First-principles data

monoclinic ZrTa5C6 (C2/m) by DFT-r2SCAN -> elastic constant (C11) 603 GPa, elastic constant (C12) 164 GPa, elastic constant (C13) 194 GPa, elastic constant (C22) 605 GPa, elastic constant (C23) 193 GPa, elastic constant (C33) 576 GPa
tetragonal SrPd2Al2 (P4/nmm) by DFT-r2SCAN -> bulk modulus 86 GPa
tetragonal Ti5In2Sb (I4/mmm) by DFT-r2SCAN -> elastic constant (C11) 170 GPa, elastic constant (C12) 103 GPa, elastic constant (C13) 82.4 GPa, elastic constant (C33) 177 GPa, elastic constant (C44) 93.7 GPa, elastic constant (C66) 91.4 GPa
orthorhombic BaGeS2 (Pmc21) by r2SCAN+rVV10 shifted to the HSE06 gap -> refractive index at 589 nm (along a) 4.08, refractive index at 589 nm (along b) 3.01, refractive index at 589 nm (along c) 2.79